DFT (r2SCAN) predicts that the Σ5 (210)[001] symmetrical tilt grain boundary of CsCl-type RuAl with interstitial oxygen (solute coverage 0.84 atoms/nm²) has a smallest distance between an oxygen atom and any aluminum atom of 1.77 Å, a smallest distance between an oxygen atom and any ruthenium atom of 2.20 Å and an extra boundary-normal displacement of the grains compared with the clean boundary (positive = expansion) of 0.06 Å.